Calculated properties

Calculations on HfTi2Ge2 [P4/mbm] with HISS yield a density of states within about 0.4 eV of the Fermi level of 0.508 states/eV per atom.

With DFT-LDA, we obtain for a neutral native Ba interstitial in barium iron tantalate (Ba2FeTaO6) [P4/mmm] (30-atom supercell) (remark: not the ground state) a density of states within about 0.4 eV of the Fermi level of 0.254 states/eV per atom, a spin polarisation near the Fermi level of -52.80 %, a net spin moment of the cell of 11.71 μB and a largest spin moment on one atom of 3.308 μB.

Calculations on Co at the Fe position (next to 12 Ni) in MnFe3Ni8 [C2] (1 of 12 replaced) with GGA-PBEsol yield a density of states within about 0.4 eV of the Fermi level of 0.991 states/eV per atom, a spin polarisation near the Fermi level of -41.10 %, a net spin moment of the cell of 64.73 μB and a largest spin moment on one atom of 3.127 μB.

Calculations on a neutral In vacancy (next to 3 Ag, 6 In, 1 Ni and 1 Pd) in PdNi2Ag3In9 [P3m1] (45-atom supercell) with HSE yield a density of states within about 0.4 eV of the Fermi level of 0.262 states/eV per atom.

Calculations on HfPd9Bi2 [P4/mmm] with HSE yield a density of states within about 0.4 eV of the Fermi level of 0.380 states/eV per atom.

With r²SCAN, we obtain for Ru2Ni [Cmcm] a density of states within about 0.4 eV of the Fermi level of 1.057 states/eV per atom.

Calculations on Mo2Re2S7Se [Pm] with BEEF-vdW yield a density of states within about 0.4 eV of the Fermi level of 0.434 states/eV per atom.

Calculations on Ti2Ir6B [Fm-3m] with OFR2 yield a density of states within about 0.4 eV of the Fermi level of 0.388 states/eV per atom.